DFT results

non-polar orthorhombic (Pbcn) HfO2 with Ca on 6.25% of the cation sites and W on 6.25% of the cation sites, stress-free, one quasi-random Hf28Ca2W2O64 cell by r²SCAN+rVV10 → effective coordination of O atoms 2.7, d_mean(O), bond length 2.061 Å
transition structure for PtH(GeH3)(CH3)2(CO)2 formation from Pt(CH3)2(CO)2 and GeH4 by gas-phase oxidative addition, singlet pathway by ωB97X-D3(BJ) → Ge-H distance (breaking bond) 1.76 Å, MBO of the breaking Ge–H bond 0.62, length of the developing platinum–germanium bond 2.61 Å, MBO of the forming Pt–Ge bond 0.40, length of the developing platinum–hydrogen bond 1.74 Å, MBO of the forming Pt–H bond 0.33
Cu (Fm-3m), solute Pb on the (111) surface, unreconstructed, with the A step (close-packed, with a square microfacet), on the vicinal (557) surface with terraces 12.4 Å wide, one Pb per 7.6 Å of step, with Pb as an adatom on the terrace, in an hcp hollow by DFT-PBEsol (remark: not checked against measurements; on a coarse k-mesh) → energy relative to the most stable adatom site on the terrace 0.00 eV
cubic GaP, Pt(Ga), overall spin moment 1 μB when the defect charge is -2, 0 μB when it is -3 by hybrid DFT (HSE06) (remark: such values missed their lab check) → energy released on relaxing charge state -2 from the equilibrium geometry of charge state -3 to its own 0.19 eV, Huang–Rhys factor S for relaxation in charge state -2 from the geometry of charge state -3 11, effective vibrational energy ħΩ of the charge -2 state along the -2/-3 configuration coordinate 15 meV, energy released on relaxing charge state -3 from the equilibrium geometry of charge state -2 to its own 0.17 eV, Huang–Rhys factor S for relaxation in charge state -3 from the geometry of charge state -2 11, effective vibrational energy ħΩ of the charge -3 state along the -2/-3 configuration coordinate 14 meV
amorphous In-Ga mixed oxide with a molar In-to-Ga ratio of 1:1, In atom (bonded to 6 O; 2.92 Å from the defect) at interstitial H (charge +1; as a hydroxyl; nearest metals Ga at 2.4 Å, Ga at 2.7 Å, In at 2.8 Å, In at 2.8 Å and In at 2.8 Å) by DFT (r2SCAN) (remark: such values missed their lab check, which had only other elements; a learned potential made the glass) → quadrupole coupling constant C_Q of ¹¹⁵In 255 MHz, EFG asymmetry parameter η 0.76
gaseous NbCl5(PMe3)⁺, doublet, cation of: pentachloro(trimethylphosphine)niobium by ωB97X-D3(BJ) → energy of zero-point vibrations 3.315 eV
periclase (MgO), Cr interstitial migration, path: the lowest for long-range travel, charge +1 by DFT (r2SCAN) (remark: the supercell may bias an open shell's anisotropy; not checked against measurements) → migration energy Em at ΔV/V0 = -1.5% (hydrostatic) 0.443 eV, migration energy Em at ΔV/V0 = +1.5% (hydrostatic) 0.429 eV, migration energy at -2% biaxial strain in the (001) plane for the most favorable orientation 0.359 eV, migration energy at +2% biaxial strain in the (001) plane for the most favorable orientation 0.262 eV, diffusion barrier for the most favourable orientation under uniaxial [110] loading, strain -1% 0.407 eV, diffusion barrier for the most favourable orientation under uniaxial [110] loading, strain +1% 0.359 eV
amorphous In-Zn mixed oxide with a molar In-to-Zn ratio of 2:1, In atom (bonded to 5 O; 2.64 Å from the defect) at interstitial H (charge +1; as a hydroxyl; nearest metals In at 2.6 Å, In at 2.6 Å, In at 2.7 Å, Zn at 2.8 Å and Zn at 2.9 Å) by LAK on r²SCAN geometries (remark: such values missed their lab check, which had only other elements; a learned potential made the glass) → quadrupole coupling constant C_Q of ¹¹⁵In -338 MHz
H(ads) on NiSi2(111) (Si termination, Ni precoverage 15.6 nm⁻²), in-plane cell area 1.15 nm² by rev-vdW-DF2 → nearest-neighbour H_ads–Ni_surf distance 1.57 Å, nearest-neighbour H_ads–Si_surf distance 1.78 Å
(0001)-oriented beta-Si3N4 with surface concentrations of 6.0 NH2/nm2 and 6.0 NH/nm2, reaction N-Si(SiCl3)Cl2* + NH2 → N-Si(SiCl3)Cl(NH2)* + Cl (ligand's substitution by a radical; following N-H* + Si2Cl6 → N-Si(SiCl3)Cl2* + HCl; the grafted Si is bonded to one NH of the surface; SiCl3 = trichlorosilyl), in-plane supercell area of 1.50 nm² by rev-vdW-DF2//r²SCAN+rVV10 (remark: not checked against measurements; a state is metallic, and so sensitive to the k-mesh) → energy of the adsorbed products relative to the separated reactants, prior to desorption -1.61 eV, desorption energy of the gas-phase product 1.61 eV
α-cristobalite SiO2(101) with 4.9 single silanols per nm², band of the Si-O stretch of OH bonded to La and Si (one mode per cell) at the reacting site after the step La-O-H* + Hf(NMe2)4 → La-O-Hf(NMe2)3* + HNMe2 (earlier: LaCp3 binds at O-H and loses Cp as CpH, then H2O replaces the grafted group's Cp with OH, releasing CpH (twice)), 1.6 nm² cell by r²SCAN+rVV10 (remark: other bonds also changed, which the equation doesn't show; the product may have lower forms) → average length of the bonds undergoing the stretching vibration 1.654 Å, Cartesian IFC between the bonded atoms in the bond direction 22.4 eV/Å²
diffusion of the N self-interstitial along the Σ5 (001) twist grain boundary in rock-salt TiN by DFT-PBEsol (remark: not checked against measurements) → segregation energy of the defect from the TiN lattice interior (negative = trapped at the boundary) -5.54 eV
2H-MoS2 (No. 194), H(i), overall spin moment 0 μB when the defect charge is +1, 1 μB when it is 0 by DFT (r2SCAN) (remark: one vibration describes it poorly; from an extrapolated curve; such values missed their lab check) → Huang–Rhys factor S for relaxation in charge state 0 from the geometry of charge state +1 7.2
monoclinic HfO2, nearest-neighbor Nb(Hf)–Si(Hf) pair, overall spin moment 1 μB when the defect charge is -2, 2 μB when it is -3 by r²SCAN + one-dimensional multiphonon theory with HSE06 coupling (remark: may be a broken-symmetry spin state; the pair isn't bound at some charges; such values missed their lab check badly, and real capture can be far faster) → σn(T = 300 K) for direct multiphonon capture of an electron at a defect of charge -2 3.2e-21 cm²
hydroxylated α-Al2O3(0001), with 15.3 bridging OH per nm², reaction O-H* + O-W(NtBu)2(NMe2)* → (O)2W(NtBu)2* + HNMe2 (later ligand exchange; following O-H* + W(NtBu)2(NMe2)2 → O-W(NtBu)2(NMe2)* + HNMe2; the grafted W is bonded to one O and two OH of the surface), in-plane supercell area of 1.37 nm² by r²SCAN+rVV10 (remark: other bonds change too) → vacuum-referenced highest occupied level of the reacted slab once any volatile product has desorbed -4.62 eV, lowest unoccupied eigenvalue of the final-state slab (E_vac = 0, any gas-phase product removed) -2.05 eV, μ_after − μ_before for the surface in this step (per cell, outward component, without any gaseous product) -0.01 e Å
hydroxylated m-ZrO2(-111) slab with 4.5 bridge-bonded OH per nm² of surface, P atom (bonded to 3 O and C) of intact adsorbed BuPO3H2, adsorption density 0.75 nm⁻² by r²SCAN ΔSCF on r²SCAN+rVV10 geometries (remark: its lab check passed, but had no case like this; at best metastable, as a reacted form is lower) → P 2p3/2 BE (vs. E_vac of the adsorbate-free surface, one-point calibration to experiment) 138.22 eV
cubic Y2O3, nearest-neighbor Ge(Y)–Ge(Y) pair, charge +1, spin 1/2, on the Y site with 6 O at a mean 2.28 Å and the Y site with 6 O at a mean 2.28 Å, about C1 symmetry, nucleus: Ge with 4 O at 1.77 to 1.81 Å, part of the defect, 3.89 Å from the atom with the most spin by r²SCAN on HSE06 geometries (remark: this charge is never the stable one) → nuclear quadrupole coupling constant CQ of ⁷³Ge 26.8 MHz, local spin population from Voronoi analysis 0.001 electrons
amorphous In-Ga mixed oxide with a molar In-to-Ga ratio of 3:1, In atom (bonded to 6 O; 2.91 Å from the defect) at interstitial H (charge -1; as a hydroxyl; nearest metals Ga at 2.3 Å, In at 2.7 Å, In at 2.8 Å, In at 2.9 Å and In at 3.1 Å) by DFT (r2SCAN) (remark: such values missed their lab check, which had only other elements; a learned potential made the glass; metals trap two of the electrons, and in HSE06 such forms are almost never as stable as charge +1; includes a lasting rearrangement of the glass) → quadrupole coupling constant C_Q of ¹¹⁵In 176 MHz, EFG asymmetry parameter η 0.18
(110) face of bare tantalum, ordered monolayer of the thiol C11H22S (R-SH → RS* + ½ H2, R = undec-10-enyl), areal density 5.21 nm⁻², 2-molecule supercell by rev-vdW-DF2 (remark: not checked against measurements) → ΔE_rxn per molecule (vs uncoated surface + gas, negative if favourable) -3.42 eV, monolayer formation energy per unit area from the uncoated surface and the gas (negative if favourable) -17.8 eV/nm², work function of the bare surface 5.06 eV
In-Ga-Zn oxide (amorphous, 2:1:3 metal atomic ratio), O atom (bonded to 2 In and 2 Zn; 3.17 Å from the defect) at an O vacancy holding two H (charge 0; as two H on metals; the missing O was bonded to 3 In and 1 Zn; nearest metals In at 2.0 Å, In at 2.1 Å, Zn at 2.5 Å, In at 2.6 Å and Zn at 3.2 Å) by LAK on r²SCAN geometries (remark: such values missed their lab check; a learned potential made the glass) → ¹⁷O quadrupole coupling C_Q (eQV_zz/h) -3.17 MHz
amorphous In-Zn mixed oxide with a molar In-to-Zn ratio of 1:2, Zn atom (bonded to 4 O at 1.92 to 2.03 Å), quenched structure 4, no defects by LAK on r²SCAN geometries (remark: such values missed their lab check; a learned potential made the glass) → ⁶⁷Zn quadrupole coupling constant (C_Q) 20.7 MHz
bare TiSi2 (001) substrate (C54 phase), surface Ti atom (bonded to 7 Si, and to O of the adsorbate; level with the adsorbate-free surface's top heavy atom) beside intact adsorbed HCHO, adsorption density 0.64 nm⁻² by PBEsol ΔSCF on r²SCAN+rVV10 geometries (remark: its lab check passed, but had no case like this; the thin slab distorts; the surface is metastable, as it has a lower form) → titanium 2p3/2 core-electron binding energy shift (ΔCEBE) from the same level in the substrate 0.54 eV
interstitial O in amorphous Ga-Zn oxide (Ga:Zn = 1:2), at a site where it rests at charge 0 as a peroxide ion, with O bonded to Zn at 1.96 Å, Ga at 1.98 Å, and O bonded to Ga at 1.89 Å, Zn at 2.08 Å by HISS (remark: a learned potential made the glass; not checked against measurements, and a related check on crystals missed; a single hole may be bound too weakly; one site in one model) → trap depth Ec − Et (0/-) 1.79 eV, trap depth Ec − Et (-/2-) 2.43 eV, trap level Et − Ev (0/-) 1.87 eV, trap level Et − Ev (-/2-) 1.23 eV
amorphous ZrO2 on amorphous Al2O3, Zr atom (bonded to 5 O at 2.01 to 2.19 Å and 1 Al at 3.15 Å; 2.1 Å from the defect's centre; 1.0 Å into the amorphous ZrO2 from the interface) at an O vacancy (charge 0; 0.1 Å into the amorphous Al2O3 from the interface) in a stack by HSE06 ΔSCF (remark: atoms' shifts narrowly missed their lab check; one small model of the interface) → Zr 3d binding energy shift with respect to the same atom without the defect -0.67 eV